Calculated properties

PtHg4 (Im-3m), r2SCAN structure by LAK + Boltzmann transport with a constant mean free path (remark: the same calculation in r2SCAN missed its lab check) -> weak-field ordinary Hall coefficient at 295 K 14.9 ×10⁻¹⁰ m³/C
Sc2Os5B4 (Pbam), r2SCAN structure, axes c < a < b by PBEsol + Boltzmann transport with a constant mean free path (remark: the same calculation in r2SCAN missed its lab check; so anisotropic that a polycrystal's value can lie far from the mean) -> ordinary Hall coefficient for B ∥ a and ωcτ ≪ 1 at 295 K (RH < 0 for electrons) 5.78 ×10⁻¹⁰ m³/C, ordinary Hall effect (OHE) coefficient in a weak b-axis magnetic field at 295 K (negative for electrons) -26.3 ×10⁻¹⁰ m³/C, ordinary Hall coefficient R0 in the low-field limit (T = 295 K, H ∥ c, negative for electrons) -9.02 ×10⁻¹⁰ m³/C, direction-averaged ordinary low-field Hall coefficient RH at 295 K (negative for electrons) -9.83 ×10⁻¹⁰ m³/C
niobium nickel arsenide (NbNiAs) (Pnma, orthorhombic), crystal structure from r2SCAN, cell edges b, a, c in order of increasing length by LAK + Boltzmann transport with a constant mean free path (remark: the same calculation in r2SCAN missed its lab check) -> ordinary Hall coefficient for B ∥ a and ωcτ ≪ 1 at 295 K (RH < 0 for electrons) 27.2 ×10⁻¹⁰ m³/C, ordinary Hall effect (OHE) coefficient in a weak b-axis magnetic field at 295 K (negative for electrons) 35.9 ×10⁻¹⁰ m³/C, ordinary Hall coefficient R0 in the low-field limit (T = 295 K, H ∥ c, negative for electrons) -11.4 ×10⁻¹⁰ m³/C, direction-averaged ordinary low-field Hall coefficient RH at 295 K (negative for electrons) 17.3 ×10⁻¹⁰ m³/C
scandium thallium boride (Sc3TlB) (Pm-3m, cubic), r²SCAN geometry by LAK + Boltzmann transport with a constant mean free path (remark: the same calculation in r2SCAN missed its lab check) -> weak-field ordinary Hall coefficient at 295 K 5.49 ×10⁻¹⁰ m³/C
palladium gallium phosphide (Pd5GaP) (P4/mmm, tetragonal), r²SCAN geometry by LAK + Boltzmann transport with a constant relaxation time (remark: the same calculation in r2SCAN missed its lab check on Hall coefficients for a constant mean free path; the lattice has imaginary phonons at 295 K in one or more functionals; the mean Hall coefficient's sign depends on the scattering that is assumed) -> ordinary Hall coefficient for B ∥ a and ωcτ ≪ 1 at 295 K (RH < 0 for electrons) 3.33 ×10⁻¹⁰ m³/C, ordinary Hall coefficient R0 in the low-field limit (T = 295 K, H ∥ c, negative for electrons) 0.852 ×10⁻¹⁰ m³/C, direction-averaged ordinary low-field Hall coefficient RH at 295 K (negative for electrons) 2.50 ×10⁻¹⁰ m³/C
BaCuBi intermetallic (P6_3/mmc, hexagonal), r²SCAN geometry by r2SCAN + Boltzmann transport with a constant mean free path (remark: this method missed its lab check; without dispersion, so weakly bound layers or chains may lie too far apart; its Fermi surface is small, so slight doping could change this greatly; it has a gap, or nearly one, in some functional, so may be no metal; the bands' parts of the mean Hall coefficient nearly cancel, so unequal scattering could change even its sign; so anisotropic that a polycrystal's value can lie far from the mean) -> ordinary Hall coefficient for B ∥ a and ωcτ ≪ 1 at 295 K (RH < 0 for electrons) 6.34 ×10⁻¹⁰ m³/C, ordinary Hall coefficient R0 in the low-field limit (T = 295 K, H ∥ c, negative for electrons) 1370 ×10⁻¹⁰ m³/C, direction-averaged ordinary low-field Hall coefficient RH at 295 K (negative for electrons) 461 ×10⁻¹⁰ m³/C
SrNiSn3 intermetallic (I4mm, tetragonal), r²SCAN geometry by r2SCAN + Boltzmann transport with a constant mean free path (remark: this method missed its lab check; a component's sign depends on the scattering that is assumed; the bands' parts of the mean Hall coefficient nearly cancel, so unequal scattering could change even its sign) -> ordinary Hall coefficient for B ∥ a and ωcτ ≪ 1 at 295 K (RH < 0 for electrons) 1.51 ×10⁻¹⁰ m³/C, ordinary Hall coefficient R0 in the low-field limit (T = 295 K, H ∥ c, negative for electrons) -0.264 ×10⁻¹⁰ m³/C, direction-averaged ordinary low-field Hall coefficient RH at 295 K (negative for electrons) 0.917 ×10⁻¹⁰ m³/C
Pt2CuAl intermetallic (P4/mmm, tetragonal), r²SCAN geometry by r2SCAN + spin-orbit coupling + Boltzmann transport with a constant relaxation time (remark: the same calculation in r2SCAN missed its lab check on Hall coefficients for a constant mean free path) -> ordinary Hall coefficient for B ∥ a and ωcτ ≪ 1 at 295 K (RH < 0 for electrons) 4.12 ×10⁻¹⁰ m³/C, ordinary Hall coefficient R0 in the low-field limit (T = 295 K, H ∥ c, negative for electrons) 9.69 ×10⁻¹⁰ m³/C, direction-averaged ordinary low-field Hall coefficient RH at 295 K (negative for electrons) 5.97 ×10⁻¹⁰ m³/C
titanium aluminum carbide (Ti3AlC) (Pm-3m, cubic), r²SCAN geometry by r2SCAN + Boltzmann transport with a constant relaxation time (remark: this method missed its lab check on Hall coefficients for a constant mean free path; the lattice has imaginary phonons at 295 K in one or more functionals) -> weak-field ordinary Hall coefficient at 295 K 1.94 ×10⁻¹⁰ m³/C
LaCu2Sn2 (P4/nmm), r2SCAN structure by r2SCAN + spin-orbit coupling + Boltzmann transport with a constant relaxation time (remark: the same calculation in r2SCAN missed its lab check on Hall coefficients for a constant mean free path) -> ordinary Hall coefficient for B ∥ a and ωcτ ≪ 1 at 295 K (RH < 0 for electrons) 3.96 ×10⁻¹⁰ m³/C, ordinary Hall coefficient R0 in the low-field limit (T = 295 K, H ∥ c, negative for electrons) 1.93 ×10⁻¹⁰ m³/C, direction-averaged ordinary low-field Hall coefficient RH at 295 K (negative for electrons) 3.29 ×10⁻¹⁰ m³/C
niobium aluminum nitride (Nb3Al2N) (P4_132, cubic), r²SCAN geometry by r2SCAN + spin-orbit coupling + Boltzmann transport with a constant relaxation time (remark: the same calculation in r2SCAN missed its lab check on Hall coefficients for a constant mean free path) -> weak-field ordinary Hall coefficient at 295 K 0.241 ×10⁻¹⁰ m³/C
Ca2Ni3Ge2 (Pmma), r2SCAN structure, axes b < c < a by r2SCAN + Boltzmann transport with a constant mean free path (remark: this method missed its lab check; so anisotropic that a polycrystal's value can lie far from the mean) -> ordinary Hall coefficient for B ∥ a and ωcτ ≪ 1 at 295 K (RH < 0 for electrons) -3.41 ×10⁻¹⁰ m³/C, ordinary Hall effect (OHE) coefficient in a weak b-axis magnetic field at 295 K (negative for electrons) 7.15 ×10⁻¹⁰ m³/C, ordinary Hall coefficient R0 in the low-field limit (T = 295 K, H ∥ c, negative for electrons) 2.08 ×10⁻¹⁰ m³/C, direction-averaged ordinary low-field Hall coefficient RH at 295 K (negative for electrons) 1.94 ×10⁻¹⁰ m³/C
lanthanum nickel phosphide (LaNiP) (P6_3/mmc, hexagonal), r²SCAN geometry by HSE06 + Boltzmann transport with a constant mean free path (remark: the same calculation in r2SCAN missed its lab check; so anisotropic that a polycrystal's value can lie far from the mean) -> ordinary Hall coefficient for B ∥ a and ωcτ ≪ 1 at 295 K (RH < 0 for electrons) -6.91 ×10⁻¹⁰ m³/C, ordinary Hall coefficient R0 in the low-field limit (T = 295 K, H ∥ c, negative for electrons) 1.58 ×10⁻¹⁰ m³/C, direction-averaged ordinary low-field Hall coefficient RH at 295 K (negative for electrons) -4.08 ×10⁻¹⁰ m³/C
nickel germanide (Ni5Ge3) (C2/c, monoclinic), r2SCAN-relaxed structure, c < b < a by PBEsol + Boltzmann transport with a constant relaxation time (remark: the same calculation in r2SCAN missed its lab check on Hall coefficients for a constant mean free path) -> direction-averaged ordinary low-field Hall coefficient RH at 295 K (negative for electrons) 0.590 ×10⁻¹⁰ m³/C
LiIrAl2 intermetallic (Fm-3m, cubic) by r2SCAN + Boltzmann transport with electron-phonon scattering (remark: this method missed its lab check on Hall coefficients for a constant mean free path) -> weak-field ordinary Hall coefficient at 295 K 0.963 ×10⁻¹⁰ m³/C, μ_Hall (T = 295 K, e-ph scattering only) 9.9 cm2/V·s
tantalum nickel phosphide (Ta5Ni4P4) (I4/m, tetragonal), r²SCAN geometry by LAK + Boltzmann transport with a constant relaxation time (remark: the same calculation in r2SCAN missed its lab check on Hall coefficients for a constant mean free path) -> ordinary Hall coefficient for B ∥ a and ωcτ ≪ 1 at 295 K (RH < 0 for electrons) 2.18 ×10⁻¹⁰ m³/C, ordinary Hall coefficient R0 in the low-field limit (T = 295 K, H ∥ c, negative for electrons) 0.570 ×10⁻¹⁰ m³/C, direction-averaged ordinary low-field Hall coefficient RH at 295 K (negative for electrons) 1.65 ×10⁻¹⁰ m³/C